First-principles data

## YHfNO₂ (I2₁2₁2₁), at 20 GPa
TASK results
electron band mass: 0.57 m₀

## CoPtPdSi₃ (P4mm)
PET-OMat-S (machine-learned potential) results
V/N: 13.2 Å³ per atom

## Hg₃Sn₂Se₅ (I4/mmm)
r2SCAN results
V/N: 24.9 Å³ per atom

## In2MoWN6 (R3)
mBEEF results
V/N: 12.3 Å³ per atom

## TiMnCo4Pb2 (P4/nmm), on the lattice of TiMnCo4Sn2
AM05 results
magnetic moment: 0.87 μ_B/atom

## ZrIrCuAl (P4̄3m)
HSE06 results
remark: doubtful: it includes the strain energy of another functional's geometry
enthalpy of formation: -0.70 eV/atom

## LaCuSTe (R3̄m)
PBEsol results
harmonic average of the effective mass of holes over crystal directions: 0.474 m₀

## AlSbSe (P2₁/m)
r2SCAN+D3(BJ) results
V/N: 29.3 Å³ per atom

## Ag₂UO₄ (Cmmm)
MACE-MPA-0 (machine-learned potential) results
lowest ω_opt(Γ) (< 0 if imaginary): -43.63 cm-1

## C₃₂H₂₆P₂O₄ (P1̄)
vdW-DF3-opt2 results
V/N: 9.2 Å³ per atom

## SrPd₄O₈ (R3̄m), +1.5% biaxial strain in the (0001) plane
PBEsol+DMFT results
max. long-lived d moment (PM state): 1.495 μB
maximum instantaneous local moment of a d shell: 1.626 μB

## POBr₃ (Pmn2₁), on the lattice of POCl3
r2SCAN+D3(BJ) results
harmonic average of the effective mass of holes over crystal directions: 1.270 m₀

## CoNi₂InSb (P6̄m2), +0.75% uniaxial strain along [1-100]
r2SCAN results
cell parameter a: 4.158 Å
lattice parameter c: 5.150 Å
volumetric mass density: 8.948 g/cm³
average nearest-neighbor distance ⟨d_NN⟩: 2.469 Å
shortest In–neighbor distance in the first coordination shell: 2.575 Å
largest In–ligand distance in the first coordination shell: 2.741 Å

## YRh₂B₂C (I4/mmm), at 5 GPa
PBEsol results
DOS within ~0.2 eV of E_F: 0.333 states/eV per atom

## NbRhAl₅ (P4/mmm)
r2SCAN results
enthalpy of formation: -0.55 eV/atom

## Ti₃SSe₂Te₃ (P3m1)
rMS-RPBEl results
DOS within ~0.2 eV of E_F: 0.381 states/eV per atom